First-principles data

PW91 run on KLiTaNbO6 (space group F-43m) (remark: doubtful: it includes the strain energy of another functional's geometry) finished: enthalpy of mixing ΔH_mix from the Fm-3m end members K2TaNbO6 and Li2TaNbO6 = 4.242 meV/atom